Computed values

Within HSE06, a (001)-oriented surface of scheelite-type RbO4I (12.9 Å thick) is found to have a mean distance to the nearest neighbour of 1.962 Å, a distance between the film's outermost nuclei of 11.74 Å and a shortest distance between two atoms of 1.757 Å.

A thin (001)-oriented layer of LaIrGe2 (around 9 angstroms thick, outermost iridium swapped out for platinum) was studied in PBEsol, where its mean distance to the nearest neighbour equals 2.646 Å, its height between the outermost atoms equals 6.809 Å and its distance from a replaced site to the nearest atom of the rest of the film equals 2.455 Å.

A (11-20)-oriented surface of KCuTe (space group #194) (11.0 Å thick) was studied in HSE06, where its mean distance to the nearest neighbour equals 2.788 Å, its distance between the film's outermost nuclei equals 9.277 Å and its shortest distance between two atoms equals 2.436 Å.

Within r2SCAN, a (110)-oriented surface of MgPtAgGa (space group #216) (6.7 Å thick) is found to have a mean distance to the nearest neighbour of 2.674 Å, a distance between the film's outermost nuclei of 4.876 Å and a shortest distance between two atoms of 2.591 Å.

A (110)-oriented surface of Fe2CoPd3 (space group #123) (7.5 Å thick) was studied in r2SCAN, where its mean distance to the nearest neighbour equals 2.592 Å, its distance between the film's outermost nuclei equals 5.802 Å and its shortest distance between two atoms equals 2.560 Å.

The (100) surface of TaIrNiZn (space group I-4m2) (3.9 Å film) was studied in r2SCAN, where its mean distance to the nearest neighbour equals 2.523 Å, its distance between the film's outermost nuclei equals 2.383 Å and its shortest distance between two atoms equals 2.461 Å.

Within PBEsol, the (110) surface of MoFe2Pt3 (space group P4/mmm) (5.7 Å film) is found to have a mean distance to the nearest neighbour of 2.638 Å, a distance between the film's outermost nuclei of 3.773 Å and a shortest distance between two atoms of 2.598 Å.

Within PBEsol, the (100) surface of Sn2Si3C2Ge3 (space group I-4m2) (5.6 Å film) is found to have a mean distance to the nearest neighbour of 2.210 Å, a distance between the film's outermost nuclei of 4.796 Å and a shortest distance between two atoms of 1.843 Å.

Within PBEsol, a (110)-oriented surface of HfTiSi4 (space group #22) (6.3 Å thick) is found to have a mean distance to the nearest neighbour of 2.486 Å, a distance between the film's outermost nuclei of 5.616 Å and a shortest distance between two atoms of 2.420 Å.

A thin (100)-oriented layer of Ru5Rh (~12 Å thick ({10-11} of the parent hexagonal lattice), outermost Ru replaced by Co) was studied in PBEsol, where its mean distance to the nearest neighbour equals 2.540 Å, its height between the outermost atoms equals 10.19 Å and its distance from a replaced site to the nearest atom of the rest of the film equals 2.465 Å.

A (010)-oriented surface of Au2Al (space group #36) (8.8 Å thick) was studied in r2SCAN, where its mean distance to the nearest neighbour equals 2.616 Å, its distance between the film's outermost nuclei equals 7.343 Å and its shortest distance between two atoms equals 2.532 Å.

Within r2SCAN, a (100)-oriented surface of HfSe (space group #109) (10.6 Å thick) is found to have a mean distance to the nearest neighbour of 2.665 Å, a distance between the film's outermost nuclei of 9.297 Å and a shortest distance between two atoms of 2.553 Å.

A (101)-oriented surface of NbW5Mo4 (space group #123) (12.4 Å thick) was studied in r2SCAN, where its mean distance to the nearest neighbour equals 2.652 Å, its distance between the film's outermost nuclei equals 11.41 Å and its shortest distance between two atoms equals 2.540 Å.

Within PBEsol, a (010)-oriented surface of TaMn2B4 (space group #71) (6.2 Å thick) is found to have a mean distance to the nearest neighbour of 1.943 Å, a distance between the film's outermost nuclei of 4.647 Å and a shortest distance between two atoms of 1.751 Å.

A (100)-oriented surface of Y3Sc2InN6 (space group #12) (10.0 Å thick) was studied in r2SCAN, where its mean distance to the nearest neighbour equals 2.161 Å, its distance between the film's outermost nuclei equals 8.370 Å and its shortest distance between two atoms equals 2.067 Å.

A (11-20)-oriented surface of TaWMo2P4 (space group #156) (4.8 Å thick) was studied in r2SCAN, where its mean distance to the nearest neighbour equals 2.415 Å, its distance between the film's outermost nuclei equals 3.737 Å and its shortest distance between two atoms equals 2.330 Å.

A (10-11)-oriented surface of MgFe6Ge6 (space group #191) (11.3 Å thick) was studied in PBEsol, where its mean distance to the nearest neighbour equals 2.436 Å, its distance between the film's outermost nuclei equals 10.40 Å and its shortest distance between two atoms equals 2.293 Å.

Within r2SCAN, a (10-10)-oriented surface of Li4BaBi2 (space group #166) (7.0 Å thick) is found to have a mean distance to the nearest neighbour of 2.814 Å and a shortest distance between two atoms of 2.574 Å.

Within PBEsol, a (10-10) film of Mg6La2Ge3 (about 7 Å thick (on the ordered crystal's own axes), with Pb for the outermost Ge) is found to have a mean distance to the nearest neighbour of 2.889 Å, a height between the outermost atoms of 6.310 Å and a distance from a replaced site to the nearest atom of the rest of the film of 2.856 Å.

A (11-20)-oriented surface of MoN2 (molybdenum dinitride) (space group #187) (5.8 Å thick) was studied in r2SCAN, where its mean distance to the nearest neighbour equals 1.573 Å, its distance between the film's outermost nuclei equals 4.329 Å and its shortest distance between two atoms equals 1.313 Å.

Within r2SCAN+rVV10, a two-dimensional crystal of GeO (germanous oxide) (space group #29) (layer number N = 1) is found to have a mean distance to the nearest neighbour of 1.921 Å, a height between the outermost atoms of 2.310 Å, a lattice constant a of 4.736 Å and a lattice constant b of 5.132 Å.

A (110)-oriented surface of Ta3Mo2Fe (space group #123) (8.9 Å thick) was studied in r2SCAN, where its mean distance to the nearest neighbour equals 2.662 Å, its distance between the film's outermost nuclei equals 6.769 Å and its shortest distance between two atoms equals 2.576 Å.

Within PBEsol, a (100)-oriented surface of MnCu4S5 (space group #82) (12.1 Å thick) is found to have a mean distance to the nearest neighbour of 2.153 Å, a distance between the film's outermost nuclei of 10.87 Å and a shortest distance between two atoms of 2.047 Å.

Within r2SCAN, a (100)-oriented surface of Pb2AuI7 (space group #2) (17.3 Å thick) is found to have a mean distance to the nearest neighbour of 2.876 Å, a distance between the film's outermost nuclei of 16.44 Å and a shortest distance between two atoms of 2.649 Å.

Within r2SCAN, a (100)-oriented surface of TiPd2Au4 (space group #12) (13.5 Å thick) is found to have a mean distance to the nearest neighbour of 2.760 Å, a distance between the film's outermost nuclei of 12.72 Å and a shortest distance between two atoms of 2.700 Å.

The (110) surface of ScNbRuRh (space group F-43m) (11.2 Å film) was studied in r2SCAN, where its mean distance to the nearest neighbour equals 2.658 Å, its distance between the film's outermost nuclei equals 9.602 Å and its shortest distance between two atoms equals 2.520 Å.

Within r2SCAN, the (100) surface of Pt8Al (space group I4/mmm) (8.3 Å film) is found to have a mean distance to the nearest neighbour of 2.670 Å, a distance between the film's outermost nuclei of 6.794 Å and a shortest distance between two atoms of 2.629 Å.

A (010)-oriented surface of Sr2AgGa (space group #38) (6.8 Å thick) was studied in r2SCAN, where its mean distance to the nearest neighbour equals 2.957 Å, its distance between the film's outermost nuclei equals 4.583 Å and its shortest distance between two atoms equals 2.636 Å.

Within PBEsol, a (110)-oriented surface of MnAlSi (space group #107) (8.5 Å thick) is found to have a mean distance to the nearest neighbour of 2.427 Å, a distance between the film's outermost nuclei of 6.502 Å and a shortest distance between two atoms of 2.357 Å.

A (110)-oriented surface of W2IrPt (space group #123) (5.8 Å thick) was studied in r2SCAN, where its mean distance to the nearest neighbour equals 2.687 Å, its distance between the film's outermost nuclei equals 3.766 Å and its shortest distance between two atoms equals 2.669 Å.

Within PBEsol, the (100) surface of CoCu (space group P4/nmm) (5.4 Å film) is found to have a mean distance to the nearest neighbour of 2.389 Å, a distance between the film's outermost nuclei of 3.567 Å and a shortest distance between two atoms of 2.323 Å.

Within HSE06, a (100)-oriented surface of SrCuNiF6 (space group #5) (10.8 Å thick) is found to have a mean distance to the nearest neighbour of 1.974 Å, a distance between the film's outermost nuclei of 9.807 Å and a shortest distance between two atoms of 1.856 Å.